Computed values

Q: What does PBEsol give for CrPt in Pmma (-2% biaxial strain in the (001) plane)?
A: The net spin moment is 0.00 μ_B/atom.

Q: What does r²SCAN give for orthorhombic Co₃MoRu₄ in Cmm2, #35 (under 3 GPa pressure)?
A: The net spin moment is 0.47 μ_B/atom.

Task: estimate the r2SCAN+rVV10 result for orthorhombic CrO₈Sn₂Ta in Immm, #71.
Answer: net spin moment 0.25 μ_B/atom

Q: What does PBEsol give for tetragonal NiRu₂Ti in P4/mmm, #123 (cell parameters taken from WRu₂Ni)?
A: The net spin moment is 0.00 μ_B/atom.

Task: estimate the HSE06 result for trigonal Co₄Fe₃Pt₃ in P3m1, #156.
Answer: net spin moment 1.81 μ_B/atom

Task: estimate the optB88-vdW+SOC result for tetragonal FeMn₂NPd in P4/mmm, #123.
Answer: net spin moment 1.53 μ_B/atom

Q: What does BEEF-vdW give for Co3Ni5Sn4 in P3m1 (remark: doubtful)?
A: The net spin moment is 0.26 μ_B/atom.

Task: estimate the PBEsol result for hexagonal CoGaS₇Y₃ in P6₃, #173 (FM ordering).
Answer: net spin moment 0.08 μ_B/atom

Task: estimate the r²SCAN result for TaCo2 in Fd-3m.
Answer: net spin moment 1.00 μ_B/atom

Q: What does WC give for tetragonal Ga₄MnNi₅ in P4/mmm, #123 (under 10 GPa pressure)?
A: The net spin moment is 0.42 μ_B/atom.

Task: estimate the PBEsol result for BiVF6 in R-3.
Answer: net spin moment 0.25 μ_B/atom

Q: What does r²SCAN give for rhombohedral BiGaNi₂O₆ in R3, #146 ((112̄0) plane strained biaxially by -2.4%)?
A: The net spin moment is 0.20 μ_B/atom.

Q: What does MS1 give for Ce2GeCl2 in P-3m1 (at 8 GPa)?
A: The net spin moment is 0.39 μ_B/atom.

Q: What does PBEsol give for Co4PtFe in Pmm2?
A: The net spin moment is 1.60 μ_B/atom.

Task: estimate the r2SCAN+rVV10 result for trigonal MnN₂Se₂ in P3̄m1, #164 ((0001) plane strained biaxially by -3%).
Answer: net spin moment 0.61 μ_B/atom

Q: What does MS0 give for Hf4CrCN4 in I4mm?
A: The net spin moment is 0.27 μ_B/atom.

Q: What does LDA give for trigonal Co₂Pt in P3̄m1, #164?
A: The net spin moment is 1.21 μ_B/atom.

Q: What does LDA give for MnAl in Pm-3m (-1.5% uniaxial strain along [111])?
A: The net spin moment is 0.88 μ_B/atom.

Task: estimate the SCAN+rVV10 result for MnFe3Co2Ni4 in Pmm2.
Answer: net spin moment 1.88 μ_B/atom

Task: estimate the r2SCAN+rVV10 result for tetragonal AuMn₅Pt₄ in P4/mmm, #123 (remark: not the ground state).
Answer: net spin moment 2.23 μ_B/atom

Task: estimate the LAK result for trigonal Br₆NbV in P3̄1m, #162.
Answer: net spin moment 0.25 μ_B/atom

Task: estimate the r²SCAN result for monoclinic AgI₄Ni in C2, #5.
Answer: net spin moment 0.00 μ_B/atom

Q: What does PBEsol give for orthorhombic Mn₂Ni₄PdPt in Pmmm, #47 ((001) plane strained biaxially by +2.25%)?
A: The net spin moment is 1.18 μ_B/atom.

Q: What does rev-vdW-DF2 give for Ni2Ag3 in I4/mmm?
A: The net spin moment is 0.18 μ_B/atom.

Task: estimate the r²SCAN result for orthorhombic Cd₂FeHgTe₄ in Pmm2, #25 (+0.75% axial strain in the [010] direction).
Answer: net spin moment 0.00 μ_B/atom

Q: What does LDA give for orthorhombic CoCu₄Ru₃ in Amm2, #38 (cell parameters taken from Ru₃Rh₄Co)?
A: The net spin moment is 0.29 μ_B/atom.

Q: What does HSE06+D3(BJ) give for triclinic C₂CuF₆O₆S₂ in P1̄, #2?
A: The net spin moment is 0.06 μ_B/atom.

Task: estimate the ωB97X result for trigonal CrCs₂H₆Li in P3̄m1, #164 (FM ordering).
Answer: net spin moment 0.30 μ_B/atom

Task: estimate the PBEsol result for FeCo8 in I4/mmm (-0.8% uniaxial strain along [100]).
Answer: net spin moment 1.71 μ_B/atom

Task: estimate the AM05 result for Rb2CoF6 in Fm-3m (-3.6% uniaxial strain along [001], other dimensions held).
Answer: net spin moment 0.11 μ_B/atom

Q: What does HSE06 give for orthorhombic Co₄Ir₃ in Imm2, #44 (remark: not the ground state)?
A: The net spin moment is 1.34 μ_B/atom.

Q: What does HSE06 give for Mg3FeO4 in Cmmm (remark: not the ground state)?
A: The net spin moment is 0.00 μ_B/atom.